Computed values

According to DFT (r2SCAN), a random substitutional alloy of Al₀.₈₈₃Ga₀.₁₁₇N (P6₃mc) has a mean nearest-neighbor Al–N bond distance of 1.89 Å and a mean nearest-neighbor Ga–N bond distance of 1.94 Å. According to r2SCAN+U, a random substitutional alloy of YTi₀.₂₅Al₀.₇₅O₃ (Pnma) has a mean nearest-neighbor Ti–O bond distance of 2.02 Å and a mean nearest-neighbor Al–O bond distance of 1.92 Å. At the DFT (r2SCAN) level, a random substitutional alloy of Mg₀.₉₃₈Ni₀.₀₆₂S (Fm3̄m) shows a mean nearest-neighbor Mg–S bond distance of 2.60 Å and a mean nearest-neighbor Ni–S bond distance of 2.52 Å. At the r2SCAN+U level, a random alloy of GdTi0.5Ga0.5O3 (Pnma) shows a mean nearest-neighbor Ti–O bond distance of 2.04 Å and a mean nearest-neighbor Ga–O bond distance of 2.00 Å. At the DFT (r2SCAN) level, a random substitutional alloy of Y₀.₅Sc₀.₅Ni₄As₂ (P4₂/mnm) shows a mean nearest-neighbor Y–Ni bond distance of 3.15 Å, a mean nearest-neighbor Y–As bond distance of 2.90 Å, a mean nearest-neighbor Sc–Ni bond distance of 3.14 Å and a mean nearest-neighbor Sc–As bond distance of 2.84 Å. At the DFT (r2SCAN) level, a random substitutional alloy of Sr₄Ir₀.₅Rh₀.₅O₆ (R3̄c) shows a mean nearest-neighbor Ir–O bond distance of 2.02 Å and a mean nearest-neighbor Rh–O bond distance of 2.09 Å. According to DFT (r2SCAN), a random substitutional alloy of Sn₀.₇₃₈Zr₀.₂₆₂O₂ (P4₂/mnm) has a mean nearest-neighbor Sn–O bond distance of 2.07 Å and a mean nearest-neighbor Zr–O bond distance of 2.10 Å. According to r2SCAN+U, a random substitutional alloy of BaCo₀.₂₅Mg₀.₇₅F₄ (Cmc2₁) has a mean nearest-neighbor Co–F bond distance of 2.05 Å and a mean nearest-neighbor Mg–F bond distance of 2.00 Å. According to DFT (r2SCAN), a random substitutional alloy of Ca₃Ge₀.₀₉₅Sn₀.₉₀₅O (Pm3̄m) has a mean nearest-neighbor Ca–Ge bond distance of 3.37 Å and a mean nearest-neighbor Ca–Sn bond distance of 3.40 Å. According to DFT (r2SCAN), a random substitutional alloy of Pd₃Si₀.₇₅P₀.₂₅ (Pnma) has a mean nearest-neighbor Pd–Si bond distance of 2.44 Å and a mean nearest-neighbor Pd–P bond distance of 2.42 Å. At the DFT (r2SCAN) level, a random substitutional alloy of SrIn₀.₅Y₁.₅O₄ (Pnma) shows a mean nearest-neighbor In–O bond distance of 2.23 Å and a mean nearest-neighbor Y–O bond distance of 2.28 Å. According to r2SCAN+rVV10, a random substitutional alloy of Pt₀.₉₅₂Hf₀.₀₄₈Se₂ (P3̄m1) has a mean nearest-neighbor Pt–Se bond distance of 2.51 Å and a mean nearest-neighbor Hf–Se bond distance of 2.67 Å. At the r2SCAN+U level, a random alloy of Zn0.5Fe0.5Cr2O4 (Fd-3m) shows a mean nearest-neighbor Zn–O bond distance of 1.97 Å and a mean nearest-neighbor Fe–O bond distance of 2.00 Å. According to DFT (r2SCAN), a random substitutional alloy of La₂Sn₀.₂Zr₁.₈O₇ (Fd3̄m) has a mean nearest-neighbor Sn–O bond distance of 2.08 Å and a mean nearest-neighbor Zr–O bond distance of 2.11 Å. According to DFT (r2SCAN), a random substitutional alloy of Ta₀.₂₅Ho₀.₇₅B₂ (P6/mmm) has a mean nearest-neighbor Ta–B bond distance of 2.57 Å and a mean nearest-neighbor Ho–B bond distance of 2.63 Å. According to DFT (r2SCAN), a random substitutional alloy of Ta₀.₂₅W₀.₇₅ (Im3̄m) has an average NN distance d(Ta–Ta) of 2.80 Å, a mean nearest-neighbor Ta–W bond distance of 2.78 Å and an average NN distance d(W–W) of 2.76 Å.